First-principles data

r2SCAN meta-GGA predicts that NaCuMn3Se4 [Cmme, no. 67] has an average volume per atom of 24.7 Å³ per atom.
PBEsol+DMFT at 600 K gives NiMo2O6 [Pbcn, no. 60] (double counting: following, kelvin: 600) a relative spectral weight of the magnetic ions at the poorer edge of that gap of 74 %.